Formula, Case, Theory, Remark, Result
amorphous SiO2 with 4.1 Si-CH3 per nm², "etch step (*O)2Si(CH3)2 + HF(g) + H2O(g) → (*O)SiF(CH3)2 + *OH + H2O(g) (HF breaking the Si-O back bond, with H2O as the proton's relay), at the Si that starts bonded to O at 1.64, O at 1.65, C at 1.84 and C at 1.85 Å, whose 1.65 Å bond breaks, 1.45 nm² cell", transition-state theory on HSE06-D3(BJ)//r²SCAN+rVV10 with a ωB97M-V cluster correction, "r2SCAN+rVV10 missed its lab check on barriers; a lower adsorbed state, with the proton already passed, may exist; may include the release of crowding strain; one patch of a glass that a learned potential made; one site of one small amorphous model", log₁₀ of the surface reaction rate constant k (s⁻¹) from the adsorbed state at 25 °C -11.9; log₁₀ of the surface reaction rate constant k (s⁻¹) from the adsorbed state at 250 °C -2.3; log₁₀ of the surface reaction rate constant k (s⁻¹) from the adsorbed state at 600 °C 2.8
H:Si(001)-2×1, "reaction SiH3CH3(g) + H* → SiH2CH3* + H2(g) (exchange with a surface group; the two bonds swap partners) at a surface Ge atom next to Si, A_cell = 2.36 nm²", transition-state theory on HSE06-D3(BJ)//r²SCAN+rVV10 with a ωB97M-V cluster correction, not checked against measurements, "log10 k for the surface reaction of the adsorbed reactant (k in s⁻¹, 800 °C) 2.4"
clean Si(001)-2×1 with rebonded SB steps, "reaction AsH2C(CH3)3(g) → AsHC(CH3)3* + H* (dissociative adsorption) at the two atoms of the upper terrace's last dimer (bare Si and bare Si), 4.73 nm² cell", transition-state theory on rev-vdW-DF2//r²SCAN+rVV10, "r2SCAN+rVV10 missed its lab check on barriers; a bare dimer is flat rather than buckled in some state; other bonds change too; the steps were kept buckled, though a level form with spins is lower in some methods", "log10 k (s⁻¹) for barrier crossing from the adsorbed state, 400 °C 7.4; log10 k (s⁻¹) for barrier crossing from the adsorbed state, 600 °C 8.6; log10 k (s⁻¹) for barrier crossing from the adsorbed state, 800 °C 9.4; log10 k (s⁻¹) for barrier crossing from the adsorbed state, 1000 °C 9.9"